Simulation summary

When Ti-site In in Ti3Pt in #223 (1 in every 24 substituted) is calculated with HSE06, the substitution energy E_sub is 0.39 eV.

When neutral antisite Al on the In sublattice in ordered Zr3In0.5Al0.5 in #200 (supercell of 32 atoms) is calculated with r2SCAN, the average outward movement of the atoms coordinating the defect site is -0.038 angstrom and the largest displacement of a host atom is 0.039 angstrom.

We ran r2SCAN on Hf-site Sc in HfMnAu4 in #123 (1 in every 4 substituted) and found that its density of states within about 0.4 eV of the Fermi energy is 0.337 states/eV per atom, its spin polarisation near the Fermi level is 15.33 %, its net spin magnetization integrated over the cell is 16.62 Bohr magnetons and its maximum site-projected spin moment is 4.315 Bohr magnetons.

We ran PBEsol on the (100) surface of LaInO in P4/nmm (6.1 Å film) and found that its γ_surf is 0.78 J/m^2.

We ran PET-MAD-S 1.6 (machine-learned potential) on Ba3AgAu3In2 in Cm and found that its ΔH_f is -0.66 eV per atom.

When neutral antisite Ga on the Sn sublattice in Y6GaSn2 in #189 (27-atom supercell, elemental reference states) is calculated with r2SCAN, the E_form is 0.77 eV.

We ran r2SCAN+rVV10 on a 2D slab of VSe5 in #63 (2 ML) and found that its spin polarisation near the Fermi level is 37.73 % and its maximum site-projected spin moment is 1.289 Bohr magnetons.

When CrIr5 in #38 is calculated with r2SCAN, the density of states within about 0.4 eV of the Fermi energy is 0.874 states/eV per atom.